Computed values

At the r2SCAN meta-GGA level, rhombohedral SnB2TiO6 in #148 shows an enthalpy of formation of -2.50 eV per atom.
According to r2SCAN meta-GGA, ZrTa2Rh9 in P-3m1 has an enthalpy of formation of -0.69 eV per atom.
At the B1WC level, tetragonal Au2ZnSiTe4 in #82 shows a theoretical smallest direct gap of 0.705 eV.
According to r²SCAN-L, PtSiS in Pca21 has a theoretical Eg of 1.23 eV.
According to HSE06 hybrid DFT, monoclinic BaIn4Bi2 in #12 has an enthalpy of formation of -0.27 eV per atom.
At the DFT-LDA level, HfV5C3N3 in P3m1 shows a theoretical Eg of 0.00 eV.
At the PET-OMat-S (machine-learned potential) level, cubic Hf2RuPd in #225 shows a V/N of 17.7 Å³/atom.
At the SevenNet-0 (machine-learned potential) level, orthorhombic Ba3Ti2O7 in #42 (-0.75% [010] uniaxial strain) shows an E(ε) − E(0) of 0.306 meV/atom and a uniaxial normal stress (compression negative) of -0.877 GPa.